Computed values

When Cs2TlNbTe4 (space group I-42m) is calculated with HSE, the calculated band gap is 1.93 eV.
We ran HSE on LiLuP2Se6 (space group P-31c) and found that its calculated band gap is 2.70 eV.
We ran HSE on SiBrF3 (space group No. 39) and found that its calculated band gap is 6.74 eV.
We ran r²SCAN on YAu2Sn (space group No. 225) and found that its calculated band gap is 0.00 eV.